Relaxed structures from a DFT study of interstitial He at the threading edge (a-type) dislocation in SiC (P63mc)

They can include metastable forms and reference structures, such as a clean host or a free molecule. Learned potentials proposed many of the starting structures, and made any amorphous part.

The defect in the dipole's cell (C240HeSi240, charge -2), relaxed in r2SCAN:
481
Lattice="13.9724 -16.1839 0.0157 16.7774 16.1839 -0.0009 0 0 10.0766" pbc="T T T"
Si 7.483 -5.984 0.007
Si 3.008 -3.277 0.008
Si 8.901 -3.334 0.01
Si 11.85 -3.197 0.009
Si 18.04 -3.03 0.012
Si 24.575 -3.043 0.017
Si 21.318 -2.877 0.015
Si 9.941 -0.522 0.007
Si 12.954 -0.441 0.006
Si 16.011 -0.373 0.007
Si 26.51 -0.402 0.017
Si 23.366 -0.292 0.037
Si 4.052 2.113 0.01
Si 7.646 2.102 0.022
Si 19.815 2.549 0.01
Si 22.558 2.51 0.024
Si 24.18 5.036 0.01
Si 18.184 5.107 0.005
Si 21.184 5.17 0.016
Si 19.652 7.71 0.006
Si 22.725 7.668 0.007
Si 21.201 10.235 0.004
Si 18.172 10.335 0.003
Si 16.813 13.042 0.002
Si 13.747 13.08 0
Si 4.805 -0.776 0.078
Si 7.108 -0.804 0.112
Si 19.129 -0.239 0.098
C 14.853 -13.964 1.899
C 10.43 -11.253 1.891
C 13.499 -11.273 1.898
C 16.631 -11.307 1.907
C 8.994 -8.603 1.887
C 12.037 -8.606 1.894
C 15.117 -8.585 1.9
C 18.235 -8.556 1.905
C 21.332 -8.531 1.908
C 7.481 -6.018 1.879
C 10.499 -5.967 1.889
C 13.527 -5.905 1.896
C 16.616 -5.838 1.899
C 19.763 -5.715 1.907
C 22.895 -5.73 1.907
C 5.956 -3.48 1.852
C 8.901 -3.368 1.886
C 3.024 -3.271 1.89
C 11.843 -3.226 1.897
C 14.873 -3.165 1.898
C 24.632 -3.077 1.909
C 18.004 -3.044 1.907
C 21.391 -2.864 1.896
C 7.286 -0.762 1.939
C 4.674 -0.686 1.927
C 1.843 -0.495 1.876
C 10.016 -0.544 1.886
C 12.938 -0.453 1.889
C 15.912 -0.39 1.888
C 26.578 -0.414 1.901
C 29.612 -0.445 1.898
C 23.563 -0.313 1.892
C 18.811 -0.105 1.883
C 4.111 2.098 1.896
C 7.502 2.059 1.904
C 10.766 2.218 1.893
C 13.863 2.303 1.882
C 25.511 2.309 1.883
C 28.526 2.252 1.893
C 16.826 2.416 1.862
C 22.579 2.449 1.885
C 19.754 2.524 1.861
C 5.819 4.822 1.892
C 8.973 4.892 1.9
C 12.096 4.98 1.891
C 15.149 5.044 1.882
C 24.186 5.011 1.885
C 18.163 5.09 1.879
C 21.182 5.112 1.884
C 22.721 7.635 1.881
C 10.466 7.681 1.892
C 13.561 7.701 1.888
C 16.614 7.71 1.884
C 19.653 7.68 1.882
C 21.2 10.207 1.877
C 18.18 10.323 1.885
C 12.059 10.388 1.889
C 15.142 10.373 1.887
C 16.825 13.027 1.889
C 13.775 13.06 1.89
Si 13.217 -14.86 2.527
Si 11.921 -12.163 2.526
Si 15.021 -12.181 2.523
Si 10.498 -9.497 2.526
Si 13.566 -9.492 2.526
Si 16.674 -9.485 2.525
Si 19.791 -9.496 2.525
Si 8.997 -6.87 2.525
Si 5.945 -6.835 2.525
Si 12.029 -6.839 2.525
Si 15.097 -6.779 2.525
Si 18.219 -6.694 2.527
Si 21.329 -6.657 2.53
Si 4.449 -4.26 2.517
Si 7.452 -4.303 2.518
Si 10.417 -4.216 2.523
Si 13.408 -4.117 2.525
Si 16.51 -4.02 2.525
Si 26.139 -4.005 2.535
Si 22.951 -3.869 2.543
Si 19.735 -3.821 2.534
Si 5.971 -1.78 2.513
Si 8.718 -1.622 2.522
Si 3.192 -1.509 2.535
Si 11.554 -1.437 2.521
Si 14.526 -1.372 2.518
Si 24.953 -1.3 2.539
Si 28.025 -1.347 2.532
Si 17.593 -1.227 2.513
Si 5.719 0.971 2.47
Si 9.282 1.18 2.505
Si 2.375 1.255 2.505
Si 12.43 1.322 2.513
Si 15.461 1.394 2.51
Si 23.947 1.445 2.523
Si 26.933 1.354 2.528
Si 18.37 1.542 2.491
Si 4.212 3.918 2.5
Si 7.419 3.901 2.5
Si 10.589 4.023 2.51
Si 13.678 4.092 2.513
Si 25.647 4.066 2.523
Si 16.692 4.159 2.51
Si 19.692 4.228 2.525
Si 22.644 4.167 2.532
Si 8.927 6.734 2.515
Si 24.226 6.74 2.525
Si 12.031 6.783 2.516
Si 15.098 6.809 2.518
Si 18.132 6.821 2.521
Si 21.18 6.819 2.527
Si 19.666 9.4 2.523
Si 10.473 9.511 2.517
Si 13.585 9.485 2.518
Si 16.641 9.463 2.521
Si 15.261 12.144 2.52
Si 18.27 12.071 2.523
Si 17.073 14.802 2.517
Si 21.862 -0.947 2.618
Si 21.117 1.454 2.588
He 19.756 -1.743 3.386
C 5.956 -1.867 4.33
C 13.263 -14.865 4.427
C 11.943 -12.17 4.421
C 15.038 -12.185 4.424
C 10.506 -9.505 4.417
C 13.574 -9.499 4.422
C 16.677 -9.49 4.428
C 19.791 -9.515 4.434
C 9 -6.879 4.409
C 12.027 -6.851 4.417
C 5.944 -6.838 4.405
C 15.091 -6.787 4.426
C 18.217 -6.708 4.434
C 21.329 -6.683 4.437
C 4.444 -4.285 4.39
C 7.454 -4.332 4.394
C 10.414 -4.242 4.407
C 13.386 -4.132 4.42
C 16.487 -4.031 4.43
C 26.172 -4.016 4.436
C 19.736 -3.839 4.447
C 8.75 -1.7 4.402
C 3.236 -1.53 4.409
C 11.521 -1.465 4.416
C 14.496 -1.393 4.414
C 28.075 -1.358 4.428
C 17.584 -1.258 4.415
C 25.001 -1.306 4.431
C 21.966 -1.247 4.41
C 5.656 1.053 4.416
C 9.252 1.177 4.423
C 2.411 1.259 4.417
C 12.372 1.31 4.418
C 26.977 1.347 4.423
C 15.395 1.378 4.414
C 23.97 1.415 4.413
C 18.283 1.609 4.393
C 21.068 1.633 4.402
C 4.214 3.926 4.41
C 7.409 3.871 4.414
C 10.573 4.009 4.414
C 13.654 4.076 4.413
C 25.663 4.054 4.417
C 16.661 4.168 4.407
C 22.659 4.188 4.41
C 19.653 4.29 4.401
C 8.921 6.713 4.418
C 24.233 6.745 4.411
C 12.03 6.767 4.416
C 15.09 6.807 4.412
C 18.117 6.839 4.405
C 21.178 6.83 4.405
C 19.664 9.397 4.402
C 10.491 9.477 4.422
C 13.597 9.477 4.416
C 16.646 9.464 4.409
C 15.289 12.136 4.412
C 18.289 12.064 4.403
C 17.123 14.788 4.413
C 22.995 -3.964 4.451
Si 14.876 -13.971 5.047
Si 10.434 -11.269 5.045
Si 13.508 -11.282 5.044
Si 16.635 -11.31 5.039
Si 8.994 -8.615 5.045
Si 12.038 -8.617 5.045
Si 15.118 -8.589 5.043
Si 18.236 -8.56 5.044
Si 21.333 -8.538 5.045
Si 7.478 -6.038 5.044
Si 10.495 -5.985 5.045
Si 13.519 -5.912 5.044
Si 16.613 -5.837 5.044
Si 22.916 -5.762 5.048
Si 19.766 -5.711 5.044
Si 5.953 -3.525 5.048
Si 8.894 -3.424 5.05
Si 3.048 -3.286 5.036
Si 11.82 -3.241 5.043
Si 14.852 -3.167 5.041
Si 24.648 -3.073 5.046
Si 17.999 -3.032 5.044
Si 4.79 -0.702 5.002
Si 12.901 -0.469 5.045
Si 15.914 -0.392 5.038
Si 23.486 -0.355 5.029
Si 26.603 -0.426 5.047
Si 18.887 -0.037 5.01
Si 7.497 2.019 5.038
Si 4.107 2.112 5.021
Si 10.747 2.21 5.038
Si 28.546 2.238 5.047
Si 13.836 2.282 5.04
Si 25.503 2.278 5.047
Si 16.789 2.408 5.048
Si 22.551 2.413 5.028
Si 19.71 2.553 5.03
Si 5.818 4.812 5.029
Si 8.967 4.871 5.027
Si 12.091 4.964 5.033
Si 15.139 5.032 5.037
Si 24.186 4.998 5.044
Si 18.142 5.099 5.039
Si 21.174 5.097 5.034
Si 22.717 7.623 5.043
Si 10.472 7.664 5.033
Si 13.563 7.694 5.037
Si 16.61 7.71 5.038
Si 19.649 7.671 5.04
Si 21.197 10.191 5.042
Si 18.188 10.316 5.038
Si 12.07 10.384 5.037
Si 15.153 10.37 5.038
Si 16.853 13.019 5.037
Si 13.803 13.057 5.035
Si 21.469 -2.89 5.052
Si 7.267 -1.022 5.099
Si 9.959 -0.562 5.064
Si 1.916 -0.505 5.057
Si 29.66 -0.455 5.054
C 14.868 -13.965 6.941
C 13.504 -11.269 6.934
C 16.628 -11.303 6.935
C 10.438 -11.249 6.932
C 9.003 -8.585 6.926
C 12.039 -8.597 6.932
C 15.116 -8.582 6.937
C 18.235 -8.568 6.943
C 21.333 -8.541 6.946
C 7.484 -6.003 6.919
C 10.493 -5.949 6.927
C 13.521 -5.895 6.934
C 16.615 -5.84 6.942
C 19.755 -5.733 6.947
C 5.953 -3.502 6.91
C 8.869 -3.352 6.916
C 3.041 -3.283 6.906
C 11.813 -3.218 6.927
C 14.858 -3.159 6.933
C 18.003 -3.059 6.943
C 24.608 -3.062 6.948
C 5.131 -0.786 6.876
C 6.77 -0.809 6.89
C 2.04 -0.509 6.94
C 9.8 -0.548 6.941
C 12.861 -0.462 6.931
C 15.897 -0.404 6.922
C 26.613 -0.418 6.939
C 29.687 -0.45 6.943
C 18.926 -0.289 6.881
C 23.567 -0.336 6.921
C 4.108 2.116 6.925
C 7.581 2.092 6.936
C 10.787 2.232 6.933
C 28.544 2.248 6.936
C 13.864 2.298 6.93
C 25.519 2.3 6.933
C 16.85 2.375 6.929
C 22.623 2.534 6.9
C 19.731 2.583 6.906
C 5.829 4.803 6.931
C 8.991 4.905 6.923
C 12.104 4.988 6.926
C 15.156 5.038 6.925
C 24.204 5.046 6.924
C 18.152 5.118 6.919
C 21.18 5.165 6.906
C 10.469 7.685 6.93
C 13.565 7.707 6.927
C 16.611 7.726 6.922
C 19.647 7.704 6.916
C 22.723 7.663 6.919
C 21.197 10.218 6.915
C 18.183 10.334 6.918
C 12.057 10.399 6.931
C 15.148 10.385 6.926
C 16.851 13.032 6.921
C 13.785 13.067 6.926
C 22.885 -5.735 6.952
C 21.327 -2.868 6.962
Si 4.578 -2.495 7.547
Si 22.324 0.832 7.549
Si 16.521 -13.107 7.568
Si 13.354 -13.048 7.567
Si 11.986 -10.371 7.565
Si 15.081 -10.385 7.564
Si 18.228 -10.421 7.565
Si 8.957 -10.324 7.567
Si 7.486 -7.721 7.566
Si 10.518 -7.707 7.566
Si 13.566 -7.687 7.564
Si 16.663 -7.659 7.564
Si 19.778 -7.594 7.565
Si 22.877 -7.576 7.571
Si 5.956 -5.188 7.566
Si 8.961 -5.099 7.569
Si 11.967 -5.003 7.563
Si 15.025 -4.956 7.563
Si 18.139 -4.868 7.563
Si 24.49 -4.857 7.569
Si 21.318 -4.752 7.569
Si 7.341 -2.548 7.571
Si 10.245 -2.329 7.565
Si 13.257 -2.251 7.561
Si 16.333 -2.185 7.56
Si 26.256 -2.188 7.568
Si 23.08 -2.072 7.572
Si 19.513 -2.037 7.552
Si 3.757 0.341 7.566
Si 8.086 0.338 7.586
Si 0.562 0.446 7.56
Si 11.23 0.455 7.567
Si 14.292 0.517 7.562
Si 25.159 0.533 7.567
Si 28.211 0.478 7.57
Si 17.296 0.603 7.554
Si 20.108 0.894 7.553
Si 5.838 2.933 7.568
Si 9.123 3.097 7.557
Si 12.275 3.196 7.558
Si 27.067 3.168 7.566
Si 15.314 3.26 7.564
Si 24.116 3.309 7.565
Si 18.248 3.383 7.566
Si 21.189 3.463 7.558
Si 7.387 5.785 7.552
Si 10.519 5.868 7.554
Si 13.612 5.921 7.557
Si 22.71 5.943 7.565
Si 16.64 5.971 7.561
Si 19.658 5.982 7.562
Si 21.188 8.502 7.562
Si 12.02 8.602 7.556
Si 15.097 8.613 7.558
Si 18.143 8.587 7.559
Si 19.728 11.154 7.558
Si 13.634 11.289 7.556
Si 16.705 11.261 7.557
Si 18.424 13.9 7.556
Si 15.382 13.961 7.555
C 7.49 -7.702 9.446
C 5.96 -5.155 9.437
C 4.522 -2.481 9.43
C 7.397 -2.506 9.437
C 3.57 0.37 9.435
C 8.277 0.377 9.442
C 11.331 0.479 9.449
C 17.419 0.623 9.428
C 22.039 0.838 9.446
C 20.401 0.877 9.44
C 15.35 3.282 9.443
C 24.09 3.314 9.44
C 18.292 3.387 9.432
C 21.2 3.513 9.425
C 16.653 5.978 9.446
C 19.663 6.004 9.441
C 22.717 5.966 9.442
C 21.194 8.518 9.443
C 18.14 8.597 9.447
C 19.715 11.162 9.448
C 18.377 13.913 9.448
C 14.442 -15.723 9.46
C 16.495 -13.097 9.472
C 13.324 -13.036 9.462
C 11.976 -10.36 9.458
C 15.072 -10.378 9.466
C 18.228 -10.425 9.472
C 8.949 -10.315 9.45
C 10.52 -7.697 9.454
C 13.567 -7.677 9.461
C 16.665 -7.657 9.467
C 19.775 -7.593 9.472
C 22.876 -7.575 9.475
C 8.977 -5.08 9.452
C 11.98 -4.987 9.459
C 15.039 -4.946 9.462
C 18.147 -4.865 9.467
C 24.479 -4.854 9.47
C 21.314 -4.762 9.476
C 10.292 -2.305 9.454
C 13.301 -2.235 9.459
C 16.376 -2.174 9.463
C 26.217 -2.183 9.47
C 23.038 -2.08 9.476
C 19.565 -2.043 9.483
C 14.371 0.538 9.451
C 28.139 0.491 9.461
C 25.051 0.554 9.458
C 5.841 2.891 9.466
C 9.151 3.113 9.464
C 12.309 3.215 9.455
C 27.04 3.185 9.452
C 7.387 5.783 9.459
C 10.527 5.878 9.458
C 13.622 5.934 9.451
C 12.018 8.609 9.454
C 15.096 8.62 9.451
C 13.619 11.295 9.453
C 16.69 11.272 9.451
C 15.339 13.969 9.45
Si 14.818 -13.96 10.086
Si 13.484 -11.263 10.084
Si 16.613 -11.297 10.086
Si 10.416 -11.242 10.084
Si 8.993 -8.582 10.085
Si 12.034 -8.59 10.083
Si 15.114 -8.573 10.083
Si 18.236 -8.559 10.083
Si 21.333 -8.528 10.086
Si 10.502 -5.942 10.084
Si 13.533 -5.882 10.082
Si 16.628 -5.824 10.081
Si 19.757 -5.723 10.084
Si 22.879 -5.719 10.088
Si 5.952 -3.44 10.066
Si 14.898 -3.137 10.083
Si 1.908 -0.497 10.07
Si 29.601 -0.44 10.089
Si 10.845 2.246 10.078
Si 13.928 2.312 10.074
Si 25.463 2.311 10.082
Si 28.492 2.255 10.084
Si 16.923 2.38 10.067
Si 5.829 4.805 10.069
Si 9.006 4.92 10.076
Si 12.125 5.001 10.075
Si 15.181 5.045 10.075
Si 10.472 7.698 10.073
Si 13.568 7.716 10.075
Si 16.618 7.723 10.078
Si 12.043 10.411 10.073
Si 15.134 10.391 10.076

The defect in the dipole's cell (C240HeSi240, charge -1, net moment 1 μB), relaxed in r2SCAN:
481
Lattice="13.9724 -16.1839 0.0157 16.7774 16.1839 -0.0009 0 0 10.0766" pbc="T T T"
Si 7.483 -5.984 0.006
Si 3.01 -3.279 0.007
Si 8.899 -3.334 0.01
Si 11.845 -3.199 0.01
Si 14.888 -3.143 0.009
Si 18.02 -3.045 0.016
Si 24.585 -3.048 0.013
Si 21.313 -2.898 0.015
Si 9.939 -0.522 0.008
Si 12.951 -0.444 0.008
Si 16.008 -0.384 0.014
Si 26.52 -0.404 0.013
Si 23.383 -0.29 0.031
Si 4.056 2.112 0.01
Si 7.649 2.103 0.023
Si 10.847 2.246 0.003
Si 19.822 2.544 0.008
Si 22.569 2.521 0.021
Si 21.188 5.173 0.012
Si 19.655 7.709 0.004
Si 16.817 13.039 0.001
Si 4.804 -0.778 0.078
Si 7.107 -0.803 0.112
Si 19.132 -0.259 0.106
C 14.858 -13.966 1.899
C 10.435 -11.254 1.889
C 13.503 -11.275 1.897
C 16.636 -11.307 1.907
C 8.996 -8.605 1.885
C 12.038 -8.608 1.893
C 15.117 -8.588 1.9
C 18.237 -8.552 1.906
C 21.333 -8.522 1.908
C 7.481 -6.02 1.878
C 10.498 -5.968 1.889
C 13.524 -5.908 1.896
C 16.611 -5.842 1.899
C 19.76 -5.695 1.911
C 22.892 -5.717 1.905
C 5.955 -3.482 1.85
C 8.899 -3.367 1.886
C 3.024 -3.275 1.888
C 11.84 -3.227 1.898
C 14.867 -3.169 1.9
C 17.989 -3.051 1.911
C 24.635 -3.075 1.906
C 21.375 -2.832 1.901
C 7.282 -0.759 1.939
C 4.673 -0.689 1.927
C 1.844 -0.497 1.875
C 10.016 -0.543 1.886
C 12.94 -0.456 1.891
C 15.921 -0.399 1.895
C 26.579 -0.416 1.899
C 29.613 -0.447 1.896
C 23.556 -0.315 1.894
C 18.854 -0.153 1.916
C 4.116 2.097 1.896
C 7.508 2.062 1.905
C 10.77 2.219 1.894
C 28.532 2.25 1.891
C 13.87 2.298 1.885
C 25.52 2.308 1.88
C 16.841 2.395 1.867
C 22.588 2.449 1.884
C 19.765 2.504 1.865
C 5.823 4.825 1.893
C 8.976 4.897 1.901
C 12.1 4.98 1.892
C 15.158 5.033 1.884
C 24.192 5.009 1.882
C 18.171 5.077 1.88
C 21.186 5.106 1.881
C 22.723 7.631 1.879
C 10.467 7.687 1.892
C 13.566 7.697 1.887
C 16.619 7.702 1.884
C 19.655 7.674 1.881
C 21.201 10.203 1.876
C 18.182 10.318 1.884
C 12.062 10.387 1.886
C 15.145 10.368 1.886
C 16.826 13.024 1.887
C 13.778 13.057 1.887
Si 13.225 -14.862 2.526
Si 11.927 -12.164 2.524
Si 15.026 -12.182 2.523
Si 10.501 -9.498 2.525
Si 13.568 -9.495 2.526
Si 16.675 -9.485 2.525
Si 19.792 -9.493 2.524
Si 8.997 -6.871 2.524
Si 5.946 -6.837 2.523
Si 12.026 -6.841 2.525
Si 15.092 -6.784 2.525
Si 18.216 -6.69 2.526
Si 21.324 -6.646 2.527
Si 4.449 -4.263 2.516
Si 7.451 -4.304 2.517
Si 10.413 -4.217 2.523
Si 13.401 -4.121 2.526
Si 16.496 -4.031 2.527
Si 26.145 -4.008 2.531
Si 22.953 -3.858 2.531
Si 19.717 -3.781 2.536
Si 5.97 -1.782 2.512
Si 8.716 -1.62 2.522
Si 3.192 -1.513 2.534
Si 11.552 -1.439 2.522
Si 14.524 -1.377 2.519
Si 17.603 -1.254 2.522
Si 24.958 -1.299 2.529
Si 28.03 -1.35 2.529
Si 5.728 0.966 2.469
Si 9.284 1.182 2.506
Si 2.381 1.252 2.504
Si 12.432 1.321 2.514
Si 15.464 1.383 2.513
Si 23.962 1.447 2.516
Si 26.944 1.354 2.525
Si 18.381 1.515 2.495
Si 4.217 3.918 2.5
Si 7.423 3.902 2.5
Si 10.591 4.025 2.51
Si 13.681 4.088 2.514
Si 16.699 4.146 2.511
Si 25.656 4.067 2.521
Si 19.7 4.218 2.52
Si 22.653 4.173 2.526
Si 8.927 6.738 2.514
Si 24.23 6.741 2.522
Si 12.033 6.784 2.516
Si 15.103 6.802 2.518
Si 18.138 6.813 2.52
Si 21.183 6.817 2.524
Si 19.668 9.396 2.522
Si 10.474 9.517 2.514
Si 13.59 9.481 2.516
Si 16.646 9.456 2.52
Si 15.265 12.139 2.518
Si 18.272 12.067 2.521
Si 17.076 14.799 2.516
Si 21.805 -0.909 2.558
Si 21.139 1.45 2.565
C 5.954 -1.87 4.329
C 13.27 -14.868 4.426
C 11.948 -12.172 4.42
C 15.043 -12.186 4.423
C 10.508 -9.506 4.416
C 13.575 -9.501 4.421
C 16.68 -9.489 4.428
C 19.794 -9.51 4.434
C 8.999 -6.882 4.407
C 12.025 -6.854 4.417
C 5.944 -6.843 4.403
C 15.087 -6.792 4.426
C 18.214 -6.703 4.433
C 21.326 -6.665 4.435
C 4.444 -4.29 4.389
C 7.452 -4.334 4.393
C 10.41 -4.244 4.407
C 13.379 -4.137 4.42
C 16.477 -4.04 4.431
C 26.172 -4.016 4.432
C 22.979 -3.912 4.442
C 19.721 -3.8 4.443
C 8.746 -1.699 4.402
C 3.235 -1.534 4.408
C 11.515 -1.467 4.417
C 14.485 -1.4 4.417
C 28.076 -1.361 4.425
C 17.552 -1.285 4.417
C 24.999 -1.306 4.424
C 21.957 -1.204 4.391
C 5.664 1.051 4.415
C 9.255 1.179 4.423
C 2.417 1.256 4.416
C 12.374 1.309 4.42
C 26.987 1.345 4.42
C 15.398 1.372 4.417
C 23.993 1.424 4.409
C 18.296 1.579 4.399
C 21.107 1.586 4.408
C 4.219 3.926 4.41
C 7.412 3.874 4.415
C 10.575 4.012 4.415
C 13.657 4.074 4.415
C 25.67 4.056 4.415
C 16.671 4.151 4.41
C 22.663 4.183 4.404
C 19.671 4.253 4.4
C 8.921 6.72 4.418
C 24.234 6.741 4.408
C 12.029 6.772 4.416
C 15.095 6.799 4.412
C 18.125 6.82 4.404
C 21.18 6.821 4.402
C 19.665 9.39 4.4
C 10.483 9.497 4.419
C 13.598 9.475 4.414
C 16.65 9.454 4.407
C 15.291 12.131 4.41
C 18.29 12.058 4.401
C 17.124 14.784 4.411
Si 14.884 -13.972 5.046
Si 10.443 -11.267 5.045
Si 13.514 -11.284 5.043
Si 16.64 -11.312 5.039
Si 8.997 -8.615 5.044
Si 12.04 -8.618 5.044
Si 15.118 -8.593 5.043
Si 18.237 -8.561 5.044
Si 21.332 -8.533 5.045
Si 7.477 -6.039 5.043
Si 10.493 -5.986 5.044
Si 13.515 -5.916 5.045
Si 16.604 -5.844 5.046
Si 19.758 -5.709 5.042
Si 22.907 -5.742 5.047
Si 5.951 -3.528 5.047
Si 8.891 -3.424 5.049
Si 3.049 -3.29 5.035
Si 11.814 -3.243 5.043
Si 14.84 -3.174 5.043
Si 24.66 -3.07 5.045
Si 17.975 -3.043 5.045
Si 4.789 -0.706 5.002
Si 12.892 -0.471 5.048
Si 15.886 -0.396 5.045
Si 26.613 -0.424 5.046
Si 23.527 -0.321 5.033
Si 18.816 -0.08 5.014
Si 7.499 2.019 5.038
Si 4.113 2.11 5.021
Si 10.747 2.21 5.039
Si 28.558 2.237 5.047
Si 13.836 2.281 5.042
Si 25.526 2.286 5.047
Si 22.584 2.423 5.03
Si 19.722 2.521 5.04
Si 5.822 4.813 5.03
Si 8.968 4.873 5.027
Si 12.091 4.965 5.034
Si 15.144 5.024 5.038
Si 24.195 4.999 5.043
Si 18.153 5.081 5.039
Si 21.18 5.092 5.034
Si 22.719 7.621 5.041
Si 10.469 7.671 5.032
Si 13.566 7.69 5.036
Si 16.616 7.699 5.038
Si 19.653 7.665 5.039
Si 21.198 10.188 5.041
Si 18.19 10.311 5.036
Si 12.073 10.384 5.035
Si 15.157 10.364 5.036
Si 16.857 13.015 5.036
Si 13.809 13.054 5.033
Si 21.418 -2.898 5.059
Si 7.262 -1.021 5.098
Si 9.954 -0.562 5.064
Si 1.918 -0.507 5.057
Si 29.665 -0.457 5.053
Si 16.795 2.395 5.053
C 14.873 -13.967 6.941
C 13.508 -11.271 6.933
C 16.632 -11.305 6.935
C 10.444 -11.25 6.931
C 9.006 -8.584 6.924
C 12.04 -8.599 6.931
C 15.116 -8.586 6.937
C 18.235 -8.569 6.943
C 21.334 -8.537 6.945
C 7.484 -6.004 6.918
C 10.492 -5.95 6.926
C 13.517 -5.899 6.934
C 16.608 -5.847 6.943
C 19.749 -5.732 6.944
C 22.885 -5.728 6.949
C 5.952 -3.503 6.908
C 8.867 -3.352 6.916
C 3.042 -3.286 6.905
C 11.808 -3.219 6.928
C 14.849 -3.164 6.935
C 17.979 -3.072 6.941
C 24.621 -3.066 6.942
C 5.131 -0.787 6.876
C 6.769 -0.809 6.89
C 2.042 -0.511 6.939
C 9.799 -0.547 6.942
C 12.86 -0.464 6.934
C 29.689 -0.452 6.941
C 15.898 -0.409 6.929
C 26.614 -0.419 6.936
C 18.944 -0.305 6.878
C 23.556 -0.331 6.919
C 4.112 2.115 6.925
C 7.583 2.093 6.936
C 10.79 2.232 6.935
C 28.551 2.247 6.935
C 13.868 2.295 6.933
C 25.527 2.302 6.933
C 16.858 2.364 6.934
C 19.736 2.583 6.906
C 22.639 2.554 6.893
C 5.832 4.804 6.931
C 8.993 4.907 6.923
C 12.107 4.987 6.927
C 15.163 5.031 6.926
C 18.159 5.111 6.918
C 24.211 5.051 6.922
C 21.184 5.166 6.904
C 10.471 7.688 6.928
C 13.569 7.703 6.927
C 16.616 7.72 6.921
C 19.649 7.701 6.914
C 22.726 7.662 6.917
C 21.198 10.215 6.914
C 18.185 10.33 6.916
C 12.061 10.396 6.929
C 15.151 10.38 6.924
C 16.853 13.028 6.919
C 13.791 13.064 6.923
C 21.316 -2.888 6.952
Si 4.578 -2.497 7.546
Si 22.336 0.873 7.544
Si 16.527 -13.108 7.568
Si 13.362 -13.049 7.567
Si 11.992 -10.371 7.565
Si 15.084 -10.388 7.564
Si 18.23 -10.423 7.566
Si 8.965 -10.32 7.566
Si 7.489 -7.72 7.564
Si 10.52 -7.707 7.565
Si 13.566 -7.69 7.564
Si 16.66 -7.665 7.565
Si 19.776 -7.597 7.565
Si 22.879 -7.576 7.569
Si 5.956 -5.188 7.564
Si 8.96 -5.099 7.568
Si 11.964 -5.005 7.564
Si 15.018 -4.962 7.564
Si 18.127 -4.88 7.566
Si 24.496 -4.862 7.567
Si 21.312 -4.761 7.565
Si 7.339 -2.548 7.57
Si 10.241 -2.33 7.565
Si 13.249 -2.254 7.563
Si 16.316 -2.194 7.565
Si 26.268 -2.19 7.567
Si 19.474 -2.073 7.554
Si 23.103 -2.091 7.565
Si 3.759 0.341 7.566
Si 8.085 0.338 7.586
Si 0.567 0.445 7.559
Si 11.228 0.454 7.569
Si 14.288 0.515 7.568
Si 25.167 0.537 7.567
Si 28.218 0.478 7.569
Si 17.296 0.594 7.565
Si 20.113 0.907 7.55
Si 5.841 2.932 7.568
Si 9.124 3.097 7.557
Si 12.276 3.195 7.56
Si 27.078 3.17 7.566
Si 15.318 3.254 7.567
Si 24.132 3.32 7.565
Si 18.251 3.381 7.568
Si 21.196 3.471 7.557
Si 7.389 5.785 7.552
Si 10.521 5.868 7.554
Si 13.616 5.917 7.557
Si 22.716 5.946 7.563
Si 16.645 5.967 7.56
Si 19.661 5.983 7.561
Si 21.19 8.501 7.56
Si 12.025 8.599 7.555
Si 15.102 8.609 7.557
Si 18.146 8.585 7.558
Si 19.73 11.152 7.557
Si 13.64 11.285 7.554
Si 16.708 11.258 7.555
Si 18.427 13.898 7.555
Si 15.388 13.958 7.553
He 21.275 -0.973 8.436
C 8.955 -10.315 9.448
C 7.492 -7.703 9.444
C 5.961 -5.156 9.436
C 4.522 -2.482 9.429
C 7.396 -2.505 9.437
C 3.571 0.37 9.435
C 8.278 0.378 9.443
C 17.43 0.608 9.443
C 20.404 0.874 9.447
C 22.055 0.856 9.448
C 15.358 3.273 9.446
C 24.099 3.317 9.439
C 18.299 3.378 9.434
C 21.203 3.514 9.424
C 16.659 5.971 9.446
C 19.666 6.001 9.44
C 22.721 5.964 9.44
C 21.196 8.515 9.442
C 15.101 8.615 9.45
C 18.143 8.593 9.446
C 19.716 11.16 9.446
C 16.692 11.268 9.45
C 18.378 13.911 9.446
C 15.343 13.966 9.449
C 14.445 -15.725 9.458
C 16.499 -13.098 9.471
C 13.329 -13.038 9.461
C 11.981 -10.361 9.457
C 15.075 -10.38 9.466
C 18.23 -10.424 9.473
C 10.522 -7.698 9.453
C 13.567 -7.679 9.461
C 16.663 -7.661 9.467
C 19.775 -7.59 9.473
C 22.879 -7.572 9.473
C 8.977 -5.081 9.451
C 11.979 -4.988 9.459
C 15.035 -4.95 9.463
C 18.139 -4.871 9.469
C 24.484 -4.856 9.468
C 21.312 -4.765 9.475
C 10.29 -2.305 9.454
C 13.297 -2.237 9.46
C 16.367 -2.181 9.466
C 26.223 -2.185 9.467
C 19.54 -2.069 9.488
C 23.049 -2.091 9.475
C 11.332 0.478 9.45
C 14.374 0.533 9.455
C 28.143 0.489 9.46
C 25.058 0.553 9.457
C 5.845 2.892 9.466
C 9.155 3.115 9.465
C 12.314 3.213 9.457
C 27.047 3.184 9.451
C 7.39 5.787 9.46
C 10.531 5.88 9.458
C 13.629 5.929 9.451
C 12.023 8.606 9.453
C 13.624 11.292 9.451
Si 14.824 -13.961 10.085
Si 13.488 -11.264 10.084
Si 16.616 -11.298 10.086
Si 10.423 -11.241 10.082
Si 8.997 -8.58 10.083
Si 12.035 -8.591 10.083
Si 15.113 -8.577 10.083
Si 18.235 -8.561 10.084
Si 21.333 -8.526 10.086
Si 10.501 -5.943 10.083
Si 13.529 -5.885 10.083
Si 16.62 -5.832 10.082
Si 19.751 -5.723 10.088
Si 22.882 -5.72 10.084
Si 5.952 -3.44 10.065
Si 1.911 -0.499 10.069
Si 29.607 -0.442 10.087
Si 13.93 2.308 10.077
Si 25.474 2.313 10.079
Si 28.5 2.255 10.083
Si 16.929 2.372 10.071
Si 5.832 4.805 10.07
Si 9.009 4.922 10.077
Si 12.129 4.999 10.076
Si 15.187 5.04 10.076
Si 24.188 5.04 10.083
Si 18.189 5.102 10.081
Si 10.476 7.698 10.072
Si 13.573 7.711 10.074
Si 16.623 7.718 10.078
Si 22.728 7.668 10.081
Si 21.202 10.234 10.079
Si 18.175 10.332 10.078
Si 12.05 10.407 10.071
Si 15.14 10.386 10.075
Si 13.755 13.076 10.074
